First-principles data

crystal; case; theory; remark; result
amorphous GaZnO_x (Ga/Zn = 1/5); "Zn atom (bonded to 4 O; 3.78 Å from the defect) at an O vacancy (charge +2; the missing O was bonded to 1 Ga and 2 Zn; nearest metals Ga at 2.4 Å, Zn at 2.7 Å, Zn at 2.7 Å, Zn at 2.7 Å and Zn at 2.8 Å)"; HSE06 on r2SCAN geometries; "such values missed their lab check; a learned potential made the glass"; ⁶⁷Zn C_Q 29.3 MHz
Ir(cod)(Cp)* → Ir(cyclo-CCHCHCHCH)(cod)* + H* step on Ir(111); cod: 1,5-cyclooctadiene; harmonic transition-state theory on rev-vdW-DF2; "this method missed its lab check on barriers; an adsorbate's ring lies on the surface, and has nearly left its metal; the barrier may be too low, as DFT didn't follow the whole path"; log10 of the site-normalized backward rate constant in s⁻¹ at unit coverages, 300 °C -11.5
SeMoS/SMoSe bilayer of Janus MoSSe in the AbA BcB configuration; at +4% biaxial strain, sites lettered from the bottom, anions in capitals; r2SCAN+rVV10; not checked against measurements; transferred electron density Δn (bottom layer → top layer) 2.50 ×10¹² cm⁻²
clean Cr₂O₃(01-12) surface; reaction Cr* + TiF4(g) → [1 Ti in Cr's place, with 1 F adsorbed]* + CrF3(g) at a top Cr atom (originally bonded to 5 O), 1.32 nm² cell; HSE06-D3(BJ)//r2SCAN+rVV10; not checked against measurements; ΔE_conv 0.66 eV
free-standing ZrO₂ slab (parent phase: polar orthorhombic Pca21, orientation: (100), cation layers: 6); polar axis c, with 1 NH3 taken up on each face per 26 Å² cell; r2SCAN on r2SCAN+rVV10 geometries; "not checked against measurements; the bare film is only metastable"; E_ads per NH₃ on the clean slab (negative if exothermic) -1.048 eV
zinc-blende BN; copper at the boron position, net spin 3 μB at charge +1 and 2 μB at charge 0; r2SCAN; this method missed its lab check; "E(0/+) - E_VBM 0.45 eV; E_CBM - E(0/+) 4.54 eV"
Cl-passivated Ge(110); "reaction PH3(g) + Cl* → PH2* + HCl(g) (exchange with a surface group; the two bonds swap partners) at a surface Ge atom, 1.36 nm² cell"; transition-state theory on ωB97M-V//r2SCAN+rVV10; "not checked against measurements; includes the strain of a crowded layer"; "log10 of the rate in s⁻¹ per unoccupied site for gas-phase reactant at 1 Torr crossing the barrier at 300 °C -16.6; log10 of the rate in s⁻¹ per unoccupied site for gas-phase reactant at 1 Torr crossing the barrier at 400 °C -13.9; log10 of the rate in s⁻¹ per unoccupied site for gas-phase reactant at 1 Torr crossing the barrier at 500 °C -11.8; log k (base 10, s⁻¹) referenced to the adsorbed state, T = 300 °C -9.7; log k (base 10, s⁻¹) referenced to the adsorbed state, T = 400 °C -6.9"
the intermediate in the aqueous cleavage of the Ge-Si bond of Ge(OH)F2-SiH3 (a cluster model of SiGe) by HF; "3 further explicit waters, etchant at 1 mol/L, associative path; at this point: adduct"; B3LYP-D4/C-PCM; -; internuclear distance of the scissile Ge–Si bond to the leaving group 2.391 Å